First-principles data

| Formula | Symmetry | Method | Remark | Volume [Å³/atom] |
|---|---|---|---|---|
| CaSnSe2 | P4/mmm | DFT (LDA) | - | 25.1 |
| KLi2LuSb2 | P-3m1, trigonal | hybrid DFT (HSE06) | - | 26.8 |
| Zr2Rh2Au | P4/mbm, tetragonal | r2SCAN+SOC | - | 17.9 |
| Sc8Ru2ZnCu | I4/mmm, tetragonal | DFT-PBEsol | - | 19.4 |
| Mg3SeTe2 | Cm, monoclinic | PET-OMat-S+D3(BJ) (machine-learned potential) | - | 30.4 |
| ScSeS | C2/m | DFT-PBEsol | - | 21.4 |
| Nb3Cr | C2/m | hybrid DFT (HSE06) | - | 16.3 |
| Zr2Br3ClI4 | P1, triclinic | rev-vdW-DF2 | - | 35.9 |
| Ir3RhP8 | P1 | DFT-PBEsol | - | 15.0 |
| La2Pd2Zn | C2/m | HSE12 | - | 23.2 |
| Hg4Pd5 | I4/mmm, tetragonal | DFT (r2SCAN) | - | 17.7 |
| Ni2Al | Pnma, orthorhombic | EAM (force field) | doubtful: it relaxed to a cell whose proportions differ from the given one's by over 8% | 12.6 |